When a 2D sheet of beta-PbO (Pbcm, no. 57) (thickness 1 layer) is calculated with GLLB-SC, the effective mass of electrons is 0.44 mₑ. We ran PW91 on Si3GeSn2 (I-4m2, no. 119) and found that its effective mass of electrons is 0.06 mₑ. We ran PW91 on Bi2SeSCl2 (Pmc2_1, no. 26) and found that its effective mass of electrons is 0.41 mₑ. When ordered LiTa0.5Nb0.5O3 (R-3, no. 148) is calculated with MS2, the effective mass of electrons is 0.61 mₑ. We ran LAK on LaLuAl2O6 (Imm2, no. 44) and found that its effective mass of electrons is 0.85 mₑ. When ordered W0.5Mo0.5S1.5Te0.5 (Pmn2_1, no. 31) is calculated with vdW-DF2, the effective mass of electrons is 0.62 mₑ. When InAl2PAs2 (I-4m2, no. 119) is calculated with revTPSS (remark: doubtful), the effective mass of electrons is 0.33 mₑ. We ran GGA-PBE on Fe2TeS3 (Pm) (remark: doubtful: the gap is so narrow that the bands may be inverted) and found that its effective mass of electrons is 2.04 mₑ. When Al4P3As (R3m) is calculated with GGA-PBE, the effective mass of electrons is 0.33 mₑ. We ran r2SCAN+D4 on ordered BiSbSe1.5TeS0.5 (Cm, no. 8) (remark: doubtful: the gap is so narrow that the bands may be inverted) and found that its effective mass of electrons is 0.14 mₑ. We ran optB88-vdW on Sc2InGaAl2N6 (C2, no. 5) and found that its effective mass of electrons is 0.57 mₑ. When SnSi2O6 (C2, no. 5) is calculated with r²SCAN, the effective mass of electrons is 0.58 mₑ. We ran r2SCAN+D3(BJ) on ordered W0.5Mo0.5Te0.5S0.5Se (Pm, no. 6) (remark: doubtful) and found that its effective mass of electrons is 0.57 mₑ. When a 2D sheet of WS2 (P6_3/mmc, no. 194) (3-layer-thick film) is calculated with LDA (VWN), the effective mass of electrons is 0.55 mₑ. When Cs2AgBiIBr5 (I4mm, no. 107) is calculated with GGA-PBEsol, the effective mass of electrons is 0.26 mₑ. When Cd3Br4Cl2 (P-1, no. 2) is calculated with rev-vdW-DF2, the effective mass of electrons is 0.29 mₑ.